Simulation summary

HfO2 (Pca21), Mg on Hf's site next to a vacancy of O, charge +1, spin 1/2, on the O site with 3 Hf at a mean 2.10 Å, about C1 symmetry, nucleus: O with 1 Mg at 2.06 Å and 3 Hf at 2.10 to 2.21 Å, 2.86 Å from the atom with the most spin by DD-PBE0 on HSE06 geometries (remark: this charge is never the stable one; the electron may be partly the host's own; the sign means little, as η is near 1) -> quadrupole coupling eQVzz/h of ¹⁷O 1.25 MHz